Relaxed structures from a DFT study of interstitial O near the interface of amorphous Al2O3 on amorphous SiO2

They can include metastable forms and reference structures, such as a clean host or a free molecule. Learned potentials proposed many of the starting structures, and made any amorphous part.

A periodic cell (Al52O149Si35, charge +2), relaxed in HSE06:
236
Lattice="11 0 0 0 11 0 0 0 24.3453" pbc="T T T"
Al 5.482 1.031 0.125
Al 2.523 2.596 0.105
O 0.866 2.048 0.183
O 3.817 9.019 0.21
Si 7.005 7.522 0.291
Si 8.772 5.267 0.417
O 2.98 6.121 0.357
O 4.234 2.227 0.475
Al 5.911 4.898 0.628
O 2.242 10.849 0.71
Al 10.464 2.942 0.798
Al 0.452 0.466 0.943
O 7.554 4.424 1.149
O 5.957 6.615 1.204
Al 9.809 7.802 1.213
O 8.049 8.382 1.238
O 9.714 1.405 1.266
O 1.759 8.27 1.533
Al 3.69 10.242 1.577
O 5.142 0.239 1.729
O 2.542 3.398 1.714
O 9.421 6.111 1.669
Al 2.318 6.605 1.884
O 5.347 4.188 2.113
Al 4.161 2.948 2.17
O 10.836 3.6 2.39
Al 8.535 1.281 2.576
O 10.477 8.539 2.606
O 0.491 10.921 2.648
O 1.15 5.601 2.74
O 7.507 10.876 2.78
Al 10.284 5.222 2.944
Al 5.361 6.859 2.95
Al 7.406 9.131 2.85
Al 1.19 9.281 2.907
O 7.093 2.318 3.013
Al 7.064 4.173 2.999
O 5.806 8.514 2.981
Al 1.496 3.75 3.098
O 3.587 6.623 3.204
O 3.012 9.959 3.17
Al 5.93 0.898 3.253
O 4.399 2.018 3.637
O 8.699 4.481 3.687
O 6.301 5.665 3.933
Al 0.262 0.952 4.049
O 9.535 1.411 4.03
O 1.569 2.101 3.957
O 8.38 8.409 4.1
O 2.743 4.158 4.332
O 10.198 6.273 4.336
Al 10.174 8.018 4.346
O 0.952 8.581 4.518
Al 3.843 10.352 4.669
O 5.54 10.876 4.673
Al 3.026 5.825 4.767
Al 3.116 2.408 4.97
Al 9.109 5.22 5.349
Al 9.334 2.352 5.508
O 10.814 3.29 5.472
O 0.219 10.928 5.526
O 2.958 0.592 5.588
O 3.551 8.867 5.605
O 4.381 5.754 5.827
Al 6.196 5.986 5.765
Al 7.872 8.241 5.809
O 7.98 6.415 5.995
Al 1.872 8.38 5.967
O 8.365 3.691 6.085
O 1.98 6.634 6.109
O 7.971 10.057 6.117
Al 6.507 0.062 6.215
O 6.092 7.77 6.169
O 9.825 8.352 6.2
O 6.608 1.718 6.526
Al 9.683 10.421 6.502
Al 1.597 0.184 6.622
O 3.478 3.034 6.654
O 10.28 5.49 6.725
O 9.457 1.225 6.821
Al 4.724 8.593 6.88
O 6.076 4.627 7.003
Al 10.943 3.93 7.079
Al 7.083 3.211 7.171
Al 4.321 4.581 7.269
O 5.6 10.053 7.27
O 1.695 9.539 7.362
Al 9.812 6.933 7.632
O 1.257 1.492 7.723
O 1.516 4.264 7.702
Al 1.823 5.977 7.81
O 10.132 10.476 8.232
Al 2.507 2.842 8.256
O 3.511 5.881 8.343
Al 10.506 1.317 8.384
O 10.1 3.115 8.415
O 0.459 6.97 8.465
O 8.765 8.131 8.541
O 4.001 8.769 8.514
O 8.712 5.707 8.748
O 7.326 3.323 8.961
O 4.244 3.615 8.952
Al 2.437 9.398 9.027
Al 5.713 9.621 9.01
Al 8.938 9.714 9.272
Al 8.949 4.061 9.373
Al 7.737 7.008 9.417
O 7.325 10.384 9.355
O 6.214 7.922 9.624
O 5.067 0.134 9.723
O 1.927 2.739 9.943
Al 5.801 3.648 9.858
O 2.435 10.875 9.966
Al 3.706 5.355 10.147
O 10.847 1.038 10.208
O 1.751 5.462 10.198
Al 0.672 6.894 10.249
O 1.892 8.219 10.314
O 5.592 5.295 10.394
Al 6.67 0.648 10.54
Al 1.596 1.248 10.828
O 8.302 1.24 10.907
O 9.745 4.171 10.912
O 9.514 9.891 10.883
O 5.924 2.412 11.127
O 7.77 6.742 11.144
O 3.992 6.881 11.125
Al 4.035 10.847 11.111
Si 9.657 0.443 11.235
Al 5.849 6.973 11.224
O 10.305 7.277 11.181
Al 1.531 3.947 11.277
Si 2.933 8.002 11.627
O 3.325 4.155 11.688
O 3.697 9.338 11.864
O 5.81 10.919 11.956
O 3.09 1.004 12.052
O 0.945 2.401 12.204
Si 9.042 7.092 12.153
O 7.587 3.98 12.29
Si 9.161 4.307 12.415
O 0.915 5.036 12.547
Si 6.435 2.951 12.634
O 10.175 0.67 12.741
O 2.013 7.412 12.797
O 6 7.758 12.788
O 9.265 5.776 13.053
O 8.557 8.26 13.147
Si 10.798 2.043 13.341
Si 3.707 4.016 13.287
O 9.771 3.251 13.44
O 5.305 3.854 13.352
Si 6.08 0.233 13.523
O 6.856 1.672 13.529
Si 1.671 6.017 13.576
Si 3.23 1.105 13.69
Si 7.062 8.396 13.812
O 3.098 2.687 14.002
O 3.073 5.305 14.037
O 6.856 9.992 14.149
O 4.635 0.502 14.188
O 2.1 0.186 14.366
O 0.694 6.372 14.776
O 0.193 1.772 14.871
O 7.021 7.664 15.251
Si 1.069 0.599 15.545
O 0.2 10.36 16.05
Si 0.026 6.452 16.228
O 9.826 5.387 16.441
O 10.44 7.937 16.476
O 1.918 1.196 16.761
Si 6.868 7.753 16.849
Si 10.723 9.341 17.208
O 1.182 6.133 17.292
O 5.42 7.162 17.268
O 7.086 9.331 17.286
O 8.141 1.116 17.574
O 7.828 6.659 17.554
O 1.668 3.583 17.743
Si 8.866 5.45 17.752
O 3.149 8.081 17.837
O 8.241 3.939 17.951
O 9.452 9.917 17.99
Si 7.966 10.509 18.027
Si 1.916 2.047 18.108
Si 1.884 5.088 18.276
O 3.455 5.5 18.294
Si 4.216 6.942 18.283
O 0.802 9.141 18.379
Si 8.079 2.441 18.573
O 3.347 1.905 18.854
Si 2.285 8.926 18.892
O 9.771 5.978 19.002
O 0.826 1.379 19.141
O 3.001 10.338 19.098
O 6.646 2.235 19.325
O 7.315 10.662 19.509
O 1.145 5.146 19.727
O 9.185 2.31 19.785
O 4.671 7.192 19.839
Si 3.467 0.655 19.872
Si 6.473 0.869 20.191
Si 10.69 5.62 20.278
O 2.305 8.105 20.297
O 4.946 0.457 20.363
Si 0.881 1.211 20.76
Si 3.644 7.574 21.032
O 2.439 0.913 21.126
O 9.758 4.566 21.07
Si 9.74 2.986 21.154
O 0.294 2.568 21.391
O 0.012 6.686 21.423
O 10.99 0.06 21.452
O 6.938 1.098 21.69
O 4.291 8.739 21.937
O 3.368 6.286 21.986
O 9.939 8.856 22.157
O 8.894 2.552 22.459
Si 0.024 7.734 22.616
O 2.927 2.992 22.653
Si 10.208 10.34 22.662
Si 7.926 1.344 22.901
O 1.505 8.327 22.886
O 8.841 0.035 23.111
O 2.47 4.126 23.291
Si 4.87 9.292 23.309
O 5.082 10.854 23.311
Si 3.547 5.513 23.355
O 5.007 4.886 23.535
O 6.238 8.469 23.638
O 7.876 6.343 23.898
O 10.492 7.275 24.079
O 0.074 10.217 24.085
O 7.067 1.66 24.23
O 9.843 4.256 24.215
Al 1.9 9.199 24.304

A periodic cell (Al52O149Si35, charge +1, net moment 1 μB), relaxed in HSE06:
236
Lattice="11 0 0 0 11 0 0 0 24.3453" pbc="T T T"
O 3.052 1.118 0.068
Al 2.275 2.812 0.083
Al 5.499 1.074 0.234
O 0.685 2.145 0.184
O 2.901 6.299 0.279
Si 6.974 7.441 0.26
O 4.019 8.945 0.32
O 2.269 0.157 0.458
Si 8.666 5.247 0.457
Al 5.757 4.377 0.635
Al 0.211 0.527 0.827
O 4.957 2.706 0.757
Al 10.294 2.964 0.817
O 7.47 4.366 1.199
O 5.97 6.577 1.18
Al 9.747 7.799 1.213
O 7.99 8.364 1.235
O 9.591 1.407 1.284
O 1.873 8.107 1.623
O 2.58 3.419 1.727
O 9.373 6.092 1.683
O 5.153 0.199 1.785
Al 2.319 6.429 2.015
Al 4.393 9.61 1.981
Al 4.186 3.129 2.353
O 10.795 3.581 2.381
O 5.252 4.527 2.377
O 0.581 10.915 2.491
Al 8.457 1.291 2.613
O 10.476 8.562 2.571
O 1.113 5.515 2.814
O 5.63 8.534 2.759
Al 7.349 9.123 2.806
Al 1.232 9.251 2.838
O 7.46 10.871 2.838
Al 5.362 6.588 2.855
Al 10.241 5.202 2.979
O 7.041 2.359 3.059
Al 1.443 3.674 3.131
Al 7.09 4.245 3.091
O 3.088 9.884 3.136
Al 5.872 0.951 3.302
O 3.594 6.551 3.257
O 4.41 2.058 3.709
O 8.724 4.441 3.722
O 1.584 2.043 3.926
Al 0.275 0.902 3.956
O 9.556 1.408 3.989
O 6.445 5.778 4.029
O 8.276 8.377 4.06
O 2.754 4.122 4.315
O 10.159 6.314 4.325
Al 10.151 8.048 4.312
O 0.975 8.571 4.467
Al 3.781 10.346 4.708
O 5.484 10.846 4.668
Al 3.015 5.779 4.848
Al 3.089 2.391 5.004
Al 9.376 2.416 5.447
O 10.835 3.362 5.423
Al 9.123 5.245 5.378
O 0.216 10.916 5.454
O 2.921 0.585 5.602
O 3.518 8.849 5.618
O 4.409 5.719 5.835
Al 6.225 6.016 5.837
Al 7.875 8.277 5.815
Al 1.827 8.352 5.964
O 8.348 3.704 6.076
O 8.03 6.466 6.107
O 9.807 8.467 6.111
O 7.926 10.095 6.087
Al 6.461 0.077 6.223
O 1.977 6.613 6.153
O 6.084 7.793 6.178
Al 9.657 10.445 6.438
O 6.538 1.732 6.526
Al 1.541 0.174 6.612
O 9.47 1.259 6.745
O 3.473 3.03 6.661
O 10.293 5.508 6.739
Al 4.694 8.587 6.894
Al 10.957 3.946 7.046
O 6.094 4.649 7.058
Al 7.085 3.206 7.167
Al 4.329 4.576 7.297
O 1.657 9.533 7.35
O 5.553 10.061 7.267
O 1.234 1.494 7.703
O 1.521 4.261 7.693
Al 9.743 6.87 7.676
Al 1.808 5.966 7.915
O 10.091 10.503 8.177
Al 10.478 1.334 8.347
Al 2.496 2.842 8.257
O 10.09 3.131 8.381
O 3.527 5.884 8.353
O 0.407 6.987 8.484
O 8.719 8.138 8.503
O 3.969 8.774 8.519
O 8.683 5.714 8.79
O 7.331 3.311 8.963
O 4.246 3.602 8.95
Al 2.404 9.406 9.022
Al 5.687 9.632 9.01
Al 8.912 9.731 9.227
O 7.3 10.408 9.315
Al 8.948 4.055 9.372
Al 7.71 7.031 9.44
O 6.19 7.946 9.644
O 5.04 0.139 9.721
O 1.903 2.757 9.936
Al 5.8 3.662 9.85
O 2.406 10.887 9.954
O 1.728 5.488 10.147
O 10.817 1.049 10.172
Al 3.695 5.372 10.153
Al 0.642 6.911 10.269
O 1.869 8.233 10.311
O 5.583 5.308 10.398
Al 6.652 0.657 10.526
Al 1.565 1.265 10.812
O 9.504 9.889 10.831
O 8.28 1.24 10.904
O 9.762 4.175 10.904
O 5.902 2.415 11.112
O 3.978 6.898 11.134
Al 4.008 10.852 11.106
Si 9.636 0.434 11.202
O 7.744 6.768 11.165
O 10.274 7.28 11.199
Al 1.493 3.982 11.272
Al 5.831 6.99 11.254
Si 2.905 8.011 11.631
O 3.303 4.181 11.667
O 3.661 9.352 11.871
O 5.797 10.922 11.945
O 3.075 1.02 12.037
O 0.921 2.391 12.184
O 7.579 3.981 12.237
Si 9.02 7.093 12.177
Si 9.156 4.303 12.402
Si 6.423 2.964 12.608
O 0.897 4.993 12.59
O 10.169 0.646 12.709
O 1.971 7.403 12.777
O 5.982 7.758 12.829
O 9.235 5.763 13.06
O 8.542 8.255 13.184
Si 10.773 2.027 13.314
O 5.294 3.874 13.32
Si 3.693 4.041 13.265
O 9.722 3.215 13.417
Si 6.066 0.248 13.509
O 6.837 1.69 13.515
Si 1.643 6.002 13.57
Si 3.216 1.125 13.673
Si 7.045 8.411 13.843
O 3.089 2.708 13.98
O 3.078 5.331 14.023
O 6.846 10.016 14.147
O 4.62 0.519 14.173
O 2.089 0.205 14.356
O 0.162 1.766 14.85
O 0.718 6.397 14.806
O 7.003 7.73 15.309
Si 1.071 0.632 15.542
O 0.226 10.404 16.11
Si 0.054 6.504 16.254
O 9.864 5.434 16.498
O 10.445 7.984 16.484
O 1.945 1.277 16.714
Si 6.883 7.81 16.912
Si 10.725 9.373 17.247
O 1.203 6.211 17.339
O 5.454 7.188 17.353
O 7.084 9.386 17.375
O 8.167 1.161 17.586
O 7.874 6.728 17.592
O 1.714 3.654 17.712
Si 8.897 5.508 17.801
O 3.183 8.13 17.893
O 8.264 3.996 17.968
O 9.459 9.957 18.034
Si 1.942 2.113 18.071
Si 7.981 10.572 18.09
Si 1.891 5.139 18.307
O 3.461 5.554 18.371
Si 4.235 6.988 18.352
O 0.792 9.126 18.418
Si 8.068 2.497 18.57
O 3.364 1.94 18.829
Si 2.28 8.952 18.931
O 0.832 1.46 19.085
O 9.774 6.015 19.08
O 2.947 10.386 19.111
O 6.583 2.309 19.221
O 7.346 10.793 19.581
O 1.128 5.131 19.746
O 9.119 2.339 19.825
Si 3.445 0.7 19.866
O 4.684 7.238 19.915
Si 6.426 1 20.175
O 4.933 0.464 20.328
Si 10.692 5.606 20.348
O 2.305 8.133 20.339
Si 0.872 1.257 20.704
O 2.425 0.996 21.11
O 9.721 4.561 21.116
Si 3.622 7.572 21.089
Si 9.734 2.976 21.19
O 10.925 0.099 21.29
O 0.305 2.608 21.36
O 0.072 6.614 21.53
O 6.776 1.464 21.662
O 3.325 6.286 22.027
O 10.036 8.837 22.032
O 4.214 8.738 22.057
O 8.983 2.434 22.516
Si 10.108 10.367 22.482
Si 0.055 7.754 22.644
O 8.59 10.875 22.655
Si 7.863 1.3 22.817
O 1.548 8.314 22.946
O 2.596 4.02 23.288
Si 3.485 5.341 23.313
Si 4.99 9.319 23.313
O 5.213 10.863 23.369
O 5.024 5.02 23.585
O 6.318 8.432 23.558
O 7.921 6.341 23.874
O 10.798 10.43 23.945
O 10.518 7.352 24.114
O 7.158 1.507 24.244
O 9.728 4.262 24.213
Al 2.483 8.064 24.315

A periodic cell (Al52O149Si35, charge -1, net moment 1 μB), relaxed in HSE06:
236
Lattice="11 0 0 0 11 0 0 0 24.3453" pbc="T T T"
O 3.411 1.133 0.145
Al 2.445 2.601 0.101
Al 2.138 8.679 0.121
Al 5.242 1.207 0.179
O 3.855 9.259 0.208
O 0.802 1.967 0.277
Si 6.988 7.392 0.336
O 2.994 6.103 0.36
Si 8.748 5.183 0.479
Al 5.823 4.604 0.715
O 5.25 2.859 0.792
Al 10.418 2.887 0.841
O 1.653 10.258 0.834
Al 0.154 0.352 0.85
O 5.996 6.495 1.234
Al 9.753 7.766 1.205
O 9.506 1.445 1.258
O 7.556 4.368 1.264
O 8.008 8.303 1.278
Al 3.392 10.735 1.346
O 5.084 0.316 1.744
O 2.725 3.327 1.74
O 9.524 6.038 1.653
O 1.87 7.995 1.713
Al 2.445 6.393 1.984
Al 4.353 3.125 2.343
O 10.909 3.538 2.392
O 5.35 4.553 2.497
O 10.495 8.584 2.496
O 0.274 0.012 2.649
Al 8.488 1.254 2.66
Al 1.209 9.403 2.692
O 7.456 10.84 2.795
O 1.236 5.463 2.854
Al 7.353 9.074 2.874
Al 10.383 5.182 2.981
Al 5.465 6.593 2.997
O 2.945 10.218 3.025
O 7.083 2.329 3.091
Al 1.586 3.634 3.093
Al 7.172 4.191 3.141
O 5.865 8.285 3.13
Al 5.904 0.895 3.228
O 3.673 6.505 3.293
O 4.471 2.058 3.727
O 8.845 4.41 3.737
O 1.648 2.028 3.948
Al 0.23 1.022 4.068
O 9.475 1.413 4.099
O 8.437 8.459 4.103
O 6.575 5.669 4.167
O 10.205 6.347 4.295
Al 10.234 8.096 4.262
O 2.803 4.09 4.382
O 0.983 8.695 4.401
Al 3.813 10.384 4.542
O 5.528 10.861 4.653
Al 3.079 5.762 4.803
Al 3.152 2.373 5.009
Al 9.139 5.28 5.333
O 10.883 3.128 5.54
O 3.563 8.889 5.498
O 0.213 10.982 5.549
O 2.998 0.575 5.613
Al 9.323 2.377 5.555
Al 7.928 8.293 5.805
Al 1.877 8.401 5.845
O 4.437 5.719 5.873
Al 6.265 6.009 5.904
O 8.369 3.747 6.121
O 2.01 6.655 6.065
O 7.964 10.09 6.13
Al 6.489 0.095 6.184
O 8.124 6.501 6.188
O 6.144 7.784 6.237
O 9.883 8.435 6.17
O 6.584 1.746 6.543
Al 9.697 10.431 6.486
Al 1.611 0.183 6.606
O 3.514 3.011 6.712
O 10.363 5.47 6.676
Al 4.723 8.643 6.792
O 9.4 1.229 6.873
Al 10.969 3.901 7.063
Al 7.102 3.221 7.195
O 6.109 4.668 7.155
O 5.585 10.089 7.249
Al 4.331 4.579 7.312
O 1.72 9.516 7.306
Al 9.756 6.888 7.546
O 1.531 4.256 7.705
Al 1.803 5.981 7.748
O 1.279 1.456 7.759
O 10.151 10.46 8.225
Al 2.498 2.833 8.268
Al 10.504 1.302 8.369
O 10.137 3.11 8.432
O 3.475 5.871 8.352
O 0.433 6.939 8.441
O 8.77 8.106 8.523
O 4.013 8.751 8.457
O 8.729 5.674 8.767
O 7.353 3.282 8.999
O 4.236 3.627 9.012
Al 2.438 9.362 8.971
Al 5.715 9.586 8.966
Al 8.944 9.691 9.235
O 7.324 10.36 9.329
Al 8.976 4.037 9.379
Al 7.757 6.988 9.413
O 6.226 7.9 9.629
O 5.058 0.077 9.726
Al 5.818 3.638 9.868
O 1.922 2.72 9.966
O 2.425 10.825 9.96
Al 3.677 5.318 10.132
O 10.825 1.01 10.208
Al 0.662 6.854 10.21
O 1.731 5.434 10.258
O 1.892 8.186 10.274
O 5.601 5.273 10.422
Al 6.662 0.598 10.524
Al 1.579 1.214 10.807
O 8.279 1.188 10.939
O 9.758 4.13 10.932
O 9.509 9.841 10.856
O 5.913 2.378 11.128
O 7.785 6.72 11.145
O 3.995 6.857 11.102
Al 4.009 10.785 11.096
Si 9.639 0.385 11.221
Al 5.849 6.947 11.209
O 10.328 7.222 11.207
Al 1.517 3.933 11.318
Si 2.91 7.952 11.599
O 3.327 4.121 11.709
O 3.653 9.295 11.884
O 5.8 10.871 11.95
O 3.094 0.961 12.046
O 0.936 2.317 12.213
Si 9.054 7.042 12.158
O 7.585 3.941 12.294
Si 9.164 4.257 12.426
Si 6.431 2.91 12.625
O 10.157 0.592 12.737
O 0.921 4.877 12.692
O 1.996 7.326 12.756
O 5.999 7.716 12.787
O 9.257 5.724 13.07
O 8.561 8.198 13.176
Si 10.776 1.97 13.327
Si 3.71 3.988 13.296
O 9.732 3.165 13.44
O 5.309 3.803 13.37
Si 6.074 0.191 13.508
O 6.846 1.63 13.53
Si 1.679 5.947 13.585
Si 3.229 1.07 13.678
Si 7.055 8.353 13.809
O 3.102 2.648 14.007
O 3.114 5.286 14.062
O 6.86 9.956 14.139
O 4.632 0.457 14.186
O 2.103 0.155 14.376
O 0.768 6.401 14.818
O 0.143 1.689 14.867
O 6.968 7.655 15.27
Si 1.084 0.586 15.558
Si 0.065 6.492 16.242
O 0.29 10.345 16.171
O 9.895 5.396 16.473
O 10.407 7.957 16.452
O 1.939 1.284 16.711
Si 6.879 7.764 16.871
O 7.123 9.348 17.285
Si 10.732 9.305 17.271
O 1.195 6.247 17.358
O 5.459 7.181 17.38
O 8.217 1.124 17.512
O 7.877 6.68 17.535
O 1.737 3.692 17.633
Si 8.908 5.471 17.761
O 8.267 3.959 17.892
Si 1.921 2.158 18.042
O 3.227 8.172 17.956
O 9.47 9.923 18.041
Si 7.993 10.54 18.02
Si 1.883 5.152 18.301
O 3.447 5.572 18.375
Si 4.248 6.995 18.404
Si 8.045 2.461 18.486
O 0.751 8.949 18.452
O 3.336 1.951 18.797
O 6.511 2.259 19.012
Si 2.246 8.908 18.994
O 0.788 1.583 19.07
O 9.758 5.977 19.052
O 2.728 10.422 19.123
O 7.279 10.776 19.464
O 1.088 5.067 19.718
Si 3.357 0.705 19.831
O 9.021 2.326 19.799
Si 6.324 0.979 20.001
O 4.7 7.183 19.958
O 4.862 0.371 20.167
Si 10.664 5.57 20.339
O 2.342 8.092 20.386
Si 0.825 1.294 20.683
O 2.389 1.078 21.086
O 9.647 4.546 21.085
O 10.925 0.06 21.155
Si 9.624 2.963 21.181
Si 3.65 7.508 21.173
O 0.18 2.577 21.396
O 6.631 1.535 21.468
O 0.064 6.57 21.51
O 10.055 8.809 21.889
O 4.311 8.729 22.024
O 3.332 6.215 22.064
O 8.462 10.818 22.169
Si 10.011 10.35 22.304
O 8.802 2.407 22.464
Si 7.744 1.189 22.551
Si 0.052 7.754 22.595
O 1.532 8.306 22.925
O 2.729 3.868 23.312
O 5.381 10.878 23.259
Si 3.526 5.271 23.397
Si 4.975 9.297 23.357
O 5.114 5.032 23.554
O 6.264 8.395 23.684
O 10.445 10.568 23.816
O 7.949 6.294 23.933
O 7.016 1.124 24.024
O 10.454 7.427 24.047
O 9.78 4.165 24.213
